## cubic TiCa6S8 (Fm-3m)
DFT-r2SCAN results
atomic volume: 23.7 Å3/atom

## cubic NiBa2SbO6 (Fm-3m)
BLYP results
atomic volume: 14.1 Å3/atom

## orthorhombic RuVO4 (Cmmm)
DFT-r2SCAN results
atomic volume: 10.0 Å3/atom

## Ga3AlP2Sb2 (P3m1), +1% uniaxial strain along [11-20]
DFT-HSE06 results
atomic volume: 24.7 Å3/atom

## monoclinic Hg2LiNaI6 (Cm)
DFT-r2SCAN results
atomic volume: 38.5 Å3/atom

## hexagonal SnTaSe2 (P-6m2)
N12 results
atomic volume: 22.7 Å3/atom

## pyrite-type GeN2, under 15 GPa pressure
DFT-r2SCAN results
atomic volume: 8.1 Å3/atom

## trigonal Al2AsSb (P3m1), -2.4% equibiaxial strain in (10-10)
PET-MAD-S 1.6 (machine-learned potential) results
atomic volume: 25.4 Å3/atom

## BaAg2Se2 (I41/amd)
PET-OMat-S (machine-learned potential) results
atomic volume: 30.7 Å3/atom

## orthorhombic InNi5 (Cmmm)
DFT-PBEsol results
atomic volume: 11.8 Å3/atom

## monoclinic AlGa3Ca2 (Cm)
DFT (LDA) results
atomic volume: 20.0 Å3/atom

## rhombohedral GeSi7 (R3)
DFT-PBEsol results
atomic volume: 18.3 Å3/atom